## Ta3CoBi (P21/m), on the lattice of Zr3CoBi
SG4 results
density of states within about 0.2 eV of the Fermi level: 0.820 states/eV per atom

## monoclinic Sn₃Ge₂Si₇ (Cm), [001] axis strained uniaxially by +2.4%
PBEsol results
volume: 23.7 Å³ per atom

## trigonal ordered MgBe₂Se₁.₅Te₁.₅ (P3m1)
r²SCAN0 results
calculated smallest direct gap: 3.078 eV

## hexagonal NbAuIn intermetallic (P6₃/mmc)
r2SCAN results
density: 11.94 g/cm³
mean distance to the nearest neighbour: 2.791 Å
lattice constant a: 4.665 Å
lattice constant c: 5.972 Å
mean distance from the In site to its 3 nearest neighbours: 2.693 Å

## trigonal Cu₃Lu₃SeS₅ (P31m)
r²SCAN+D3(BJ) results
remark: doubtful: it includes the strain energy of another functional's geometry
formation energy: -1.58 eV per atom

## orthorhombic YPd₂Zn intermetallic (Pmma)
HSE06 results
density of states within about 0.2 eV of the Fermi level: 0.386 states/eV per atom

## trigonal RhC₆N₆H₃ (P3̄1m), -2.4% equibiaxial strain in (0001)
HSE06 results
lattice constant a: 6.552 Å
lattice constant c: 5.819 Å
density: 2.011 g/cm³
mean distance to the nearest neighbour: 1.223 Å
shortest distance from C to its first shell of neighbours: 1.148 Å
longest distance from C to its first shell of neighbours: 1.148 Å
observed: unstrained RhC6N6H3 (trigonal, P-31m): a = 6.56, c = 5.89 Å

## triclinic C₆H₁₀Cl₄N₄Pt (P1̄), at a pressure of 1 GPa
r²SCAN+rVV10 results
remark: doubtful
hole mass (harmonic mean over directions): 3.658 m_e

## tetragonal hafnium nickel aluminum arsenide (Hf₂Ni₂AlAs) (I4̄2d)
evGW@r²SCAN results
calculated smallest direct gap: 1.177 eV

## orthorhombic silver oxide (Ag₂O₃) (Fdd2), -1% equibiaxial strain in (100)
PBEsol results
calculated band gap: 0.42 eV

## monoclinic ordered Sn₀.₂₅Ge₀.₇₅O₂ (C2/m), [100] axis strained uniaxially by -1%
GW (G₀W₀@PBE) results
calculated smallest direct gap: 3.216 eV

## RaSnCl6 (R-3)
HSE06+BSE results
binding energy of the lowest direct exciton: 1.457 eV
energy of the lowest bright exciton: 3.148 eV
refractive index at 589 nm with excitons: 1.980

## orthorhombic ScPd₄ZnGa₂ intermetallic (Immm)
r2SCAN results
formation energy: -0.71 eV per atom

## orthorhombic Co₂Fe₃Sn₃ intermetallic (Pmmm)
mBEEF results
magnetic moment: 1.05 μB per atom

## tetragonal yttrium nickel silicide (Y₂Ni₅Si₂) (P4/mmm)
PBEsol results
density of states within about 0.2 eV of the Fermi level: 0.523 states/eV per atom
shear modulus (Hill average): 50.99 GPa
Young's modulus (Hill average): 136.2 GPa
elastic constant C11: 193.5 GPa
elastic constant C12: 90.39 GPa
elastic constant C13: 124.5 GPa

## TiFeNiZn (F-43m)
PET-OMat-S (machine-learned potential) results
formation energy: -0.27 eV per atom

## orthorhombic manganese silicide (MnSi₆) (Cmcm)
TM results
remark: doubtful: it includes the strain energy of another functional's geometry
formation energy: 0.05 eV per atom

## Sc2BiSbO6 (R3)
HSEsol results
calculated smallest direct gap: 4.215 eV

## orthorhombic Sc₄N₂Te₃ (Pnma), [100] axis strained uniaxially by -1.5%
HSE06 results
calculated smallest direct gap: 1.830 eV
energy relative to the unstrained cell: 1.457 meV/atom
uniaxial stress, positive in tension: -1.386 GPa

## tetragonal silver calcium aluminum telluride (AgCa₂AlTe₄) (I4̄2m)
PBEsol results
formation energy: -0.78 eV per atom

## monoclinic cadmium mercury oxide (Cd₂HgO₃) (C2/m), with the lattice vectors of Mg₂HgO₃
r2SCAN results
density of states within about 0.4 eV of the Fermi level: 0.174 states/eV per atom

## tetragonal yttrium ruthenium silicide (YRu₄Si₆) (I4̄2m)
PBEsol results
volume: 15.9 Å³ per atom

## tetragonal HfSi₅N₈ (I4̄), +1% equibiaxial strain in (001)
PBEsol results
calculated band gap: 3.31 eV

## tetragonal AlGeTaO₆ (P4₂nm)
HSE06 results
calculated band gap: 3.77 eV

## tetragonal Al₂NiIr₂MnZr₂ (P4̄m2)
HSE03 results
volume: 14.9 Å³ per atom

## cubic barium tin oxide (BaSnO₃) (Pm3̄m), at a pressure of 12 GPa
PET-OMat-S (machine-learned potential) results
longitudinal speed of sound in a polycrystal: 6.691 km/s
transverse speed of sound in a polycrystal: 3.800 km/s
elastic Debye temperature: 526.5 K
observed: BaSnO3 (cubic, Pm-3m): longitudinal speed of sound = 6150 m/s (single crystal, 298 K, flux-grown); BaSnO3 (cubic, Pm-3m) at ambient pressure: transverse speed of sound = 3814 m/s (ceramic, ultrasonic pulse-echo), Debye temperature = 522 K (ceramic, from elastic constants, about 95% dense, ultrasonic pulse-echo)

## TaW4MoN6 (P3m1)
PET-MAD-S 1.6 (machine-learned potential) results
lowest optical phonon at the zone centre (negative if imaginary): 30.86 cm⁻¹

## orthorhombic sodium indium iodide (NaIn₂I₃) (Immm)
GAM results
hole mass (harmonic mean over directions): 0.600 m_e
shear modulus (Hill average): 5.24 GPa
Young's modulus (Hill average): 13.81 GPa
Poisson's ratio (Hill average): 0.316
longitudinal speed of sound in a polycrystal: 2.236 km/s

## Zr3PbO (Cmcm)
AM05 results
remark: doubtful: it includes the strain energy of another functional's geometry
formation energy: -1.21 eV per atom

## In2AlGa2P4As (Cm), -1.2% uniaxial strain along [100]
PBEsol results
volume: 22.5 Å³ per atom

## trigonal iron aluminum silicide (Fe₂Al₂Si) (P3̄m1)
r2SCAN results
volume: 12.9 Å³ per atom

## monoclinic silver zinc gallium sulfide (Ag₂ZnGa₂S₅) (Cm)
WC results
hole mass (harmonic mean over directions): 0.785 m_e